First-principles data

r2SCAN+rVV10 predicts that Rb2SiSe4 [C2/m] has a mean Bader basin volume V_Bader of Rb of 29.1 Å^3, a mean Bader basin volume V_Bader of Si of 8.3 Å^3 and a mean Bader basin volume V_Bader of Se of 39.0 Å^3.
r2SCAN+rVV10 gives C10H8Br2CdCl2N2 [P21/c] a mean Bader basin volume V_Bader of N of 13.6 Å^3, a mean Bader basin volume V_Bader of H of 5.8 Å^3, a mean Bader basin volume V_Bader of Cd of 15.7 Å^3, a mean Bader basin volume V_Bader of C of 10.3 Å^3, a mean Bader basin volume V_Bader of Br of 33.8 Å^3 and a mean Bader basin volume V_Bader of Cl of 30.6 Å^3.
r2SCAN meta-GGA gives Sm6Co2In [Immm] a mean Bader basin volume V_Bader of Sm of 25.4 Å^3, a mean Bader basin volume V_Bader of Co of 24.6 Å^3 and a mean Bader basin volume V_Bader of In of 40.1 Å^3.
r2SCAN meta-GGA gives CaZnAl [R-3m] a mean Bader basin volume V_Bader of Ca of 14.5 Å^3, a mean Bader basin volume V_Bader of Zn of 23.2 Å^3 and a mean Bader basin volume V_Bader of Al of 23.2 Å^3.
r2SCAN meta-GGA gives LaPd2ZnAl [I-4m2] a mean Bader basin volume V_Bader of La of 22.1 Å^3, a mean Bader basin volume V_Bader of Pd of 25.5 Å^3, a mean Bader basin volume V_Bader of Zn of 15.1 Å^3 and a mean Bader basin volume V_Bader of Al of 10.0 Å^3.
r2SCAN meta-GGA predicts that Sc2ZrZn5 [Amm2] has a mean Bader basin volume V_Bader of Sc of 11.9 Å^3, a mean Bader basin volume V_Bader of Zr of 16.2 Å^3 and a mean Bader basin volume V_Bader of Zn of 19.6 Å^3.
r2SCAN+rVV10 gives Sb2TeS2 [C2/m] a mean Bader basin volume V_Bader of Sb of 25.2 Å^3, a mean Bader basin volume V_Bader of Te of 34.4 Å^3 and a mean Bader basin volume V_Bader of S of 30.1 Å^3.
r2SCAN+rVV10 predicts that AgPbZnCl5 [C2/c] has a mean Bader basin volume V_Bader of Ag of 24.0 Å^3, a mean Bader basin volume V_Bader of Pb of 24.7 Å^3, a mean Bader basin volume V_Bader of Zn of 12.7 Å^3 and a mean Bader basin volume V_Bader of Cl of 31.7 Å^3.
r2SCAN+rVV10 predicts that K2CaPbBr6 [P2_1/c] has a mean Bader basin volume V_Bader of K of 22.0 Å^3, a mean Bader basin volume V_Bader of Ca of 13.7 Å^3, a mean Bader basin volume V_Bader of Pb of 24.9 Å^3 and a mean Bader basin volume V_Bader of Br of 42.3 Å^3.
r2SCAN meta-GGA gives Sc2IrAl8 [P4/mmm] a mean Bader basin volume V_Bader of Sc of 11.6 Å^3, a mean Bader basin volume V_Bader of Ir of 40.4 Å^3 and a mean Bader basin volume V_Bader of Al of 15.5 Å^3.
r2SCAN+rVV10 gives C12H12N4S2 [P-1] a mean Bader basin volume V_Bader of C of 9.9 Å^3, a mean Bader basin volume V_Bader of H of 5.0 Å^3, a mean Bader basin volume V_Bader of N of 15.8 Å^3 and a mean Bader basin volume V_Bader of S of 30.4 Å^3.
r2SCAN+rVV10 gives CsGaBr3 [P2_1/c] a mean Bader basin volume V_Bader of Cs of 40.1 Å^3, a mean Bader basin volume V_Bader of Ga of 15.9 Å^3 and a mean Bader basin volume V_Bader of Br of 41.9 Å^3.
r2SCAN+rVV10 gives Hg3Te2Se [Imm2] a mean Bader basin volume V_Bader of Hg of 29.1 Å^3, a mean Bader basin volume V_Bader of Te of 38.9 Å^3 and a mean Bader basin volume V_Bader of Se of 31.4 Å^3.
r2SCAN meta-GGA gives Sr2Mg17 [P6_3/mmc] a mean Bader basin volume V_Bader of Sr of 23.8 Å^3 and a mean Bader basin volume V_Bader of Mg of 21.9 Å^3.
r2SCAN+rVV10 predicts that AgBiSBr2 [Cmcm] has a mean Bader basin volume V_Bader of Ag of 20.0 Å^3, a mean Bader basin volume V_Bader of Bi of 22.7 Å^3, a mean Bader basin volume V_Bader of S of 25.8 Å^3 and a mean Bader basin volume V_Bader of Br of 30.3 Å^3.
r2SCAN meta-GGA gives MnMo2S4 [C2/m] a mean Bader basin volume V_Bader of Mn of 10.9 Å^3, a mean Bader basin volume V_Bader of Mo of 12.9 Å^3 and a mean Bader basin volume V_Bader of S of 20.8 Å^3.